DFT results

* tetragonal In [I4/mmm, #139], at 2 GPa: PET-OMAD-S (machine-learned potential) incompressibility 53 GPa; vs measured: In (I4/mmm) at ambient pressure: bulk modulus = 39.6 GPa (isothermal)